Computed values

Crystal; Case; Method; Remark; Result
H transfer to the surface (SiH3N(CH3)2* → SiH2N(CH3)2* + H*) on the Si-terminated Mo3Si(110) slab with a preadsorbed F layer of 14.8 atoms nm⁻²; supercell area of 1.35 nm²; harmonic transition-state theory on rev-vdW-DF2; "this method missed its lab check on clean surfaces' barriers; the surface itself rearranges; the layer rearranges into a lower form than its reference; an adsorbed state may be short-lived; it may split as it lands; counts from the reactant's rearranged layer; the top may be too high, as its layer is in a higher form than the reactant's; may include a further rebuilding of the surface; the saddle is mainly another motion than the bond's breaking; may be too fast, as any rise to the separated fragments isn't counted"; "log10 of the forward rate coefficient in s⁻¹ at 200 °C 3.3; log10 of the forward rate coefficient in s⁻¹ at 300 °C 4.9; log10 of the forward rate coefficient in s⁻¹ at 400 °C 6.0"
reaction MoO2(acac)2* + O* → MoO2(CH3C(O)CHC(CH2)O)(acac)* + OH* on Mo(321) precovered with 7.8 O per nm²; 1.67 nm² cell, acac: acetylacetonate; harmonic transition-state theory on RPBE//rev-vdW-DF2; "the layer rearranges into a higher form than its reference, and a lower one may exist; no saddle, and the path may rise further; may be too fast, as any rise to the separated fragments isn't counted"; "common logarithm of the rate constant of the forward reaction in s⁻¹ per site, at 200 °C and unit coverages -10.2; common logarithm of the rate constant of the forward reaction in s⁻¹ per site, at 300 °C and unit coverages -6.7; common logarithm of the rate constant of the forward reaction in s⁻¹ per site, at 400 °C and unit coverages -4.2"
the reaction Rh(CH2CHCH2)3* → Rh(CH2CHCH2)2* + CH2CHCH2* on Rh(100); -; harmonic transition-state theory on rev-vdW-DF2; "this method missed its lab check on barriers; a bond is so stretched that an adsorbate may be little more than its pieces; the path may not begin at the reactant's pose; it probably has a faster way to split; the saddle is mainly another motion than the bond's breaking"; "log10 of the forward rate coefficient in s⁻¹ at 200 °C 13.0; log10 of the forward rate coefficient in s⁻¹ at 300 °C 13.1; log10 of the forward rate coefficient in s⁻¹ at 400 °C 13.1"
cleavage of Si2H6* to 2 SiH3* on Si-terminated tetragonal MoSi2(112) at 16.9 nm⁻² F precoverage; supercell area of 1.24 nm²; harmonic transition-state theory on optB88-vdW//rev-vdW-DF2; "the same calculation in rev-vdW-DF2 missed its lab check on clean surfaces' barriers; the surface itself rearranges; the layer has a lower arrangement that the search missed; the layer rearranges into a higher form than its reference, and a lower one may exist; may include a further rebuilding of the surface; only an estimate, as no saddle converged"; "log10 of the forward rate coefficient in s⁻¹ at 200 °C -26.9; log10 of the forward rate coefficient in s⁻¹ at 300 °C -20.0; log10 of the forward rate coefficient in s⁻¹ at 400 °C -15.1"
the reaction SiH2I2* → SiH2I* + I* on Si-terminated NbSi2(10-12) precovered with 6.5 Br per nm²; 1.53 nm² cell; harmonic transition-state theory on rev-vdW-DF2; "this method missed its lab check on clean surfaces' barriers; the surface itself rearranges; the layer rearranges into a higher form than its reference, and a lower one may exist; the barrier may be too low, as DFT didn't follow the whole path"; "log10 of the forward rate coefficient in s⁻¹ at 200 °C -4.2; log10 of the forward rate coefficient in s⁻¹ at 300 °C -1.4; log10 of the forward rate coefficient in s⁻¹ at 400 °C 0.6; log10 of the reverse reaction rate per site in s⁻¹ at unit coverages and 300 °C 2.0; base-10 logarithm of the reaction probability per incident gas molecule at 300 °C, if not blocked by the layer -14.8"
*SiF2I2 → *SiF2I + *I on the Co/Si-terminated CoSi2(110) facet; -; harmonic transition-state theory on RPBE//rev-vdW-DF2; the reactant is unbound in this method, so this means little; "log10 of the forward rate coefficient in s⁻¹ at 200 °C 10.0; log10 of the forward rate coefficient in s⁻¹ at 300 °C 10.4; log10 of the forward rate coefficient in s⁻¹ at 400 °C 10.7"
O2(ads) → 2 O(ads) on Ru(0001) covered with 9.8 CO nm⁻²; supercell area of 1.02 nm²; harmonic transition-state theory on RPBE//rev-vdW-DF2; -; "log10 of the forward rate coefficient in s⁻¹ at 200 °C 11.7; log10 of the forward rate coefficient in s⁻¹ at 300 °C 12.0; log10 of the forward rate coefficient in s⁻¹ at 400 °C 12.1; log10 of the reverse reaction rate per site in s⁻¹ at unit coverages and 300 °C -15.4"
the reaction SiHN(CH2CH(CH3)(O))(CH3)2* → dmap* + SiH* on Ni(111); dmap: 1-dimethylamino-2-propoxide; harmonic transition-state theory on optB88-vdW//rev-vdW-DF2; the same calculation in rev-vdW-DF2 missed its lab check on barriers; "log10 of the forward rate coefficient in s⁻¹ at 200 °C 11.1; log10 of the forward rate coefficient in s⁻¹ at 300 °C 11.5; log10 of the forward rate coefficient in s⁻¹ at 400 °C 11.8; log10 of the reverse reaction rate per site in s⁻¹ at unit coverages and 300 °C 7.6"
the reaction CH3OH* → CH2OH* + H* on Si/Ti-terminated C54-TiSi2(131) (axes a < b < c); -; harmonic transition-state theory on RPBE//rev-vdW-DF2; the barrier may be too low, as DFT didn't follow the whole path; "log10 of the forward rate coefficient in s⁻¹ at 200 °C 0.3; log10 of the forward rate coefficient in s⁻¹ at 300 °C 2.3; log10 of the forward rate coefficient in s⁻¹ at 400 °C 3.7; log10 of the reverse reaction rate per site in s⁻¹ at unit coverages and 300 °C 7.2; base-10 logarithm of the reactive sticking coefficient at 300 °C -7.6"
elementary step SiClI* → SiI* + Cl* on the Si-terminated (210) surface of HfSi (cell with b < c < a); -; harmonic transition-state theory on RPBE//rev-vdW-DF2; -; "log10 of the forward rate coefficient in s⁻¹ at 200 °C 11.5; log10 of the forward rate coefficient in s⁻¹ at 300 °C 11.7; log10 of the forward rate coefficient in s⁻¹ at 400 °C 11.9; log10 of the reverse reaction rate per site in s⁻¹ at unit coverages and 300 °C 8.3"
fluorine loss from adsorbed SiCl2F2 (SiCl2F2* → SiCl2F* + F*) on the Ni/Si-terminated NiSi(010) slab with bulk axes b < a < c; -; harmonic transition-state theory on r2SCAN+rVV10//rev-vdW-DF2; "the same calculation in rev-vdW-DF2 missed its lab check on barriers; the path may rise further; only an estimate, as no saddle converged"; "log10 of the forward rate coefficient in s⁻¹ at 200 °C 3.6; log10 of the forward rate coefficient in s⁻¹ at 300 °C 5.1; log10 of the forward rate coefficient in s⁻¹ at 400 °C 6.2; log10 of the reverse reaction rate per site in s⁻¹ at unit coverages and 300 °C -4.4; base-10 logarithm of the reactive sticking coefficient at 300 °C -7.9"
reaction Ru(dmbd)(CO)3* → Ru(dmbd)(CO)2* + CO* on Al-terminated RuAl(100) precovered with 1.9 CH3CH(CH2)CH3 per nm²; 1.61 nm² cell, dmbd: 2,3-dimethylbutadiene; harmonic transition-state theory on optB88-vdW//rev-vdW-DF2; "the same calculation in rev-vdW-DF2 missed its lab check on clean surfaces' barriers; the saddle has no imaginary mode on a rigid slab; may be too fast, as any rise to the separated fragments isn't counted"; "log10 of the forward rate coefficient in s⁻¹ at 200 °C 6.4; log10 of the forward rate coefficient in s⁻¹ at 300 °C 7.5; log10 of the forward rate coefficient in s⁻¹ at 400 °C 8.3"
the reaction AlH(CH3)2* → AlH(CH3)* + CH3* on Al/Co-terminated CoAl(110) precovered with 6.6 CH3 per nm²; 0.91 nm² cell; harmonic transition-state theory on rev-vdW-DF2; "this method missed its lab check on clean surfaces' barriers; the layer rearranges into a higher form than its reference, and a lower one may exist; the saddle has no imaginary mode on a rigid slab"; "log10 of the forward rate coefficient in s⁻¹ at 200 °C -0.4; log10 of the forward rate coefficient in s⁻¹ at 300 °C 1.8; log10 of the forward rate coefficient in s⁻¹ at 400 °C 3.3; log10 of the reverse reaction rate per site in s⁻¹ at unit coverages and 300 °C 3.7"
Al(C2H5)I2* → Al(C2H5)I* + I* on D0₂₃-ZrAl3(110), Al-terminated; -; harmonic transition-state theory on r2SCAN+rVV10//rev-vdW-DF2; the same calculation in rev-vdW-DF2 missed its lab check on barriers; "log10 of the forward rate coefficient in s⁻¹ at 200 °C 11.6; log10 of the forward rate coefficient in s⁻¹ at 300 °C 11.7; log10 of the forward rate coefficient in s⁻¹ at 400 °C 11.9; log10 of the reverse reaction rate per site in s⁻¹ at unit coverages and 300 °C 9.1; base-10 logarithm of the reactive sticking coefficient at 300 °C 0.0"
the reaction SiCl4* → SiCl3* + Cl* on Si-terminated PtSi(011) (axes b < a < c) precovered with 5.1 Cl per nm²; 1.58 nm² cell; harmonic transition-state theory on rev-vdW-DF2; "this method missed its lab check on clean surfaces' barriers; the barrier may be too high, as the path starts above the reactants' lowest state; the layer rearranges into a higher form than its reference, and a lower one may exist"; "log10 of the forward rate coefficient in s⁻¹ at 200 °C -8.2; log10 of the forward rate coefficient in s⁻¹ at 300 °C -4.7; log10 of the forward rate coefficient in s⁻¹ at 400 °C -2.2; base-10 logarithm of the reaction probability per incident gas molecule at 300 °C, if not blocked by the layer -18.5"
surface reaction SiH3N(CH3)2(a) → N(CH3)2(a) + SiH3(a) on Si-terminated TaSi2(10-12) with F preadsorbed at 15.7 atoms nm⁻²; supercell area of 1.53 nm²; harmonic transition-state theory on rev-vdW-DF2; "this method missed its lab check on clean surfaces' barriers; the surface itself rearranges; the layer rearranges into a lower form than its reference; it may split as it lands; the layer has a lower arrangement that the search missed; the barrier may be too high, as the path starts above the reactants' lowest state; counts from the reactant's rearranged layer; the top may be too high, as its layer is in a higher form than the reactant's; the search may have missed a lower arrangement of the layer; may include a further rebuilding of the surface; only an estimate, as no saddle converged; may be too fast, as any rise to the separated fragments isn't counted"; "log10 of the forward rate coefficient in s⁻¹ at 200 °C -10.1; log10 of the forward rate coefficient in s⁻¹ at 300 °C -6.4; log10 of the forward rate coefficient in s⁻¹ at 400 °C -3.7"
reaction Ta(N(CH3)2)5(NH3)* → Ta(HN(CH3)2)(N(CH3)2)4(NH2)* on N-terminated ε-TaN(10-11); -; harmonic transition-state theory on RPBE//rev-vdW-DF2; further bonds break past the saddle; "log10 of the forward rate coefficient in s⁻¹ at 200 °C -7.7; log10 of the forward rate coefficient in s⁻¹ at 300 °C -4.7; log10 of the forward rate coefficient in s⁻¹ at 400 °C -2.5; log10 kb(300 °C) in s⁻¹, backward reaction -16.0"
*SiH2Cl → *SiHCl + *H on the Si/Ti-terminated Ti5Si3(0001) facet; -; harmonic transition-state theory on r2SCAN+rVV10//rev-vdW-DF2; "the same calculation in rev-vdW-DF2 missed its lab check on barriers; run without spin, with rev-vdW-DF2's change with spin added; the program warned about an electronic state"; "log10 of the forward rate coefficient in s⁻¹ at 200 °C 7.6; log10 of the forward rate coefficient in s⁻¹ at 300 °C 8.6; log10 of the forward rate coefficient in s⁻¹ at 400 °C 9.2; log10 of the reverse reaction rate per site in s⁻¹ at unit coverages and 300 °C 1.3"
reaction AlCl3* → AlCl2* + Cl* on Al-terminated γ-TiAl(110) precovered with 8.8 Cl per nm²; supercell area of 1.37 nm²; harmonic transition-state theory on optB88-vdW//rev-vdW-DF2; "the same calculation in rev-vdW-DF2 missed its lab check on clean surfaces' barriers; the surface itself rearranges; the layer rearranges into a higher form than its reference, and a lower one may exist; an adsorbed state may be short-lived; the layer has a lower arrangement that the search missed; the search may have missed a lower arrangement of the layer; may include a further rebuilding of the surface; the layer is metastable; only an estimate, as no saddle converged; may be too fast, as any rise to the separated fragments isn't counted"; "log10 of the forward rate coefficient in s⁻¹ at 200 °C -0.1; log10 of the forward rate coefficient in s⁻¹ at 300 °C 2.1; log10 of the forward rate coefficient in s⁻¹ at 400 °C 3.7"
reaction Cu(cyclo[CCHCHCHCH])(P(CH3)3)* → Cu(P(CH3)3)* + cyclo[CCHCHCHCH]* on Al/Cu-terminated θ-CuAl2(101); -; harmonic transition-state theory on rev-vdW-DF2; this method missed its lab check on barriers; "log10 of the forward rate coefficient in s⁻¹ at 200 °C 10.4; log10 of the forward rate coefficient in s⁻¹ at 300 °C 10.7; log10 of the forward rate coefficient in s⁻¹ at 400 °C 10.9; log10 of the reverse reaction rate per site in s⁻¹ at unit coverages and 300 °C 6.8"
elementary step Al(CH3)F2* + * → Al(CH3)F* + F* on NiAl(100) with Al termination; -; harmonic transition-state theory on optB88-vdW//rev-vdW-DF2; the same calculation in rev-vdW-DF2 missed its lab check on barriers; "log10 of the forward rate coefficient in s⁻¹ at 200 °C 8.9; log10 of the forward rate coefficient in s⁻¹ at 300 °C 9.7; log10 of the forward rate coefficient in s⁻¹ at 400 °C 10.2; log10 of the reverse reaction rate per site in s⁻¹ at unit coverages and 300 °C 9.8; base-10 logarithm of the reactive sticking coefficient at 300 °C 0.0"
reaction Ti(N(CH3)2)2(NH2)(Cp)* → Ti(HN(CH3)2)(N(CH3)2)Cp(NH)* on N/Ti-terminated TiN(100); -; harmonic transition-state theory on optB88-vdW//rev-vdW-DF2; "the same calculation in rev-vdW-DF2 missed its lab check on barriers; further bonds break past the saddle"; "log10 of the forward rate coefficient in s⁻¹ at 200 °C -4.4; log10 of the forward rate coefficient in s⁻¹ at 300 °C -1.4; log10 of the forward rate coefficient in s⁻¹ at 400 °C 0.6; log10 kb(300 °C) in s⁻¹, backward reaction 2.3"
the reaction HCO* → CO* + H* on Ir(100); -; harmonic transition-state theory on optB88-vdW//rev-vdW-DF2; "the same calculation in rev-vdW-DF2 missed its lab check on barriers; the saddle is mainly another motion than the bond's breaking"; "log10 of the forward rate coefficient in s⁻¹ at 200 °C 7.7; log10 of the forward rate coefficient in s⁻¹ at 300 °C 8.9; log10 of the forward rate coefficient in s⁻¹ at 400 °C 9.7; log10 of the reverse reaction rate per site in s⁻¹ at unit coverages and 300 °C -1.5"
the reaction Ni(CH2CHCH2)(Cp)* → Ni(cyclo[CCHCHCHCH])(CH2CHCH2)* + H* on Ni-terminated δ-Ni2Si(100) (axes b < a < c) precovered with 2.9 N(CH3)2 per nm²; 1.05 nm² cell; harmonic transition-state theory on rev-vdW-DF2; "this method missed its lab check on clean surfaces' barriers; the layer rearranges into a higher form than its reference, and a lower one may exist; an adsorbate's ring lies on the surface, and has nearly left its metal; may be too fast, as any rise to the separated fragments isn't counted"; "log10 of the forward rate coefficient in s⁻¹ at 200 °C 6.0; log10 of the forward rate coefficient in s⁻¹ at 300 °C 7.5; log10 of the forward rate coefficient in s⁻¹ at 400 °C 8.5"